monoclinic HfO2 (P21/c), La on Hf's site next to W on Hf's site, charge +1 / r2SCAN / Bader effective charge of an individual O atom at a distance of 3.1 Å from the defect center -1.27 e / Bader effective charge of an individual O atom at a distance of 3.2 Å from the defect center -1.35 e / Bader effective charge of an individual O atom at a distance of 3.3 Å from the defect center -1.27 e / Bader effective charge of an individual Hf atom at a distance of 3.4 Å from the defect center 2.66 e / Bader effective charge of an individual O atom at a distance of 3.6 Å from the defect center -1.34 e / Bader effective charge of an individual O atom at a distance of 3.7 Å from the defect center -1.28 e
α-cristobalite SiO₂(101) with 4.9 Q³ silanols/nm², O atom (in CH5O3Si; bonded to O and Si) of the adsorbed product of the step O-SiH2Me* + O3 → O-SiHMe(OOOH)* (earlier: SiH3Me binds at O-H and loses H as H2), coverage 0.61 × 10¹⁴ cm⁻² / r²SCAN on r²SCAN+rVV10 geometries (remark: the product may have lower forms) / ground-state QTAIM charge of O -0.81 e / Bader charge of O with the core hole (hole charge included) -0.45 e / extra electrons in the adsorbate's Bader volumes with the core hole relative to the ground state (overestimate of charge transfer) 0.10
m-zirconia, Hᵢ-La_{Zr}, net charge 0 e / r2SCAN / Bader effective charge of an individual O atom at a distance of 3.1 Å from the defect center -1.32 e / Bader effective charge of an individual O atom at a distance of 3.2 Å from the defect center -1.35 e / Bader effective charge of an individual O atom at a distance of 3.4 Å from the defect center -1.35 e / Bader effective charge of an individual O atom at a distance of 3.5 Å from the defect center -1.36 e / Bader effective charge of an individual O atom at a distance of 3.7 Å from the defect center -1.30 e / Bader effective charge of an individual O atom at a distance of 3.9 Å from the defect center -1.35 e
(0001) face of hexagonal-phase La₂O₃ after hydroxylation, with OH at an areal density of 10.0 nm⁻², surface O atom (bonded to H and 2 La; 0.1 Å above the adsorbate-free surface's top heavy atom) beside reacted HCOOH (split into CHO2 (on La) and H (on O)), coverage 0.83 × 10¹⁴ cm⁻² / r²SCAN on r²SCAN+rVV10 geometries (remark: one of several forms of this termination; the surface is metastable, as it has a lower form; other products may be lower) / ground-state QTAIM charge of O -1.35 e
ZnO(0001) (wurtzite, hydroxylated, 5.6 bridging OH/nm²), surface O atom (bonded to H and Zn, and to Cl of the adsorbate; donating an H bond to O; 0.5 Å above the adsorbate-free surface's top heavy atom) beside intact adsorbed ClF3, coverage 0.92 × 10¹⁴ cm⁻² / r²SCAN on r²SCAN+rVV10 geometries (remark: the slab has an unscreened polarization field; partly dissociated, with a bond stretched by over 18%; at best metastable, as a reacted form is lower; a bond of the surface opens) / ground-state QTAIM charge of O -1.00 e / Bader charge of O with the core hole (hole charge included) -0.68 e